FeBeB [Pnma]
functional: DFT-r2SCAN
bulk modulus K: 172 GPa

orthorhombic Sc₃ZnO [#63]
functional: DFT-r2SCAN
bulk modulus K: 102 GPa